Within r2SCAN meta-GGA, PtCoNiAl3 (P4mm) is found to have a density of states within about 0.2 eV of the Fermi level of 0.437 states/eV per atom, a shear modulus (Hill average) of 82.25 GPa, a Young's modulus (Hill average) of 216.2 GPa, an elastic constant C11 of 278.2 GPa, an elastic constant C12 of 131.3 GPa and an elastic constant C13 of 171.9 GPa. Within DFT (PBEsol), δ-WN (P-6m2) (on the lattice of WC) is found to have a density of states within about 0.2 eV of the Fermi level of 0.493 states/eV per atom, a mean Fermi velocity of 7.137 10⁵ m/s, a Drude plasma energy (mean over directions) of 8.142 eV, a Drude plasma energy (in the basal plane) of 7.794 eV, a Drude plasma energy (along c) of 8.796 eV and a resistivity times mean free path, ρλ (mean over directions) of 5.485 10⁻¹⁶ Ω m².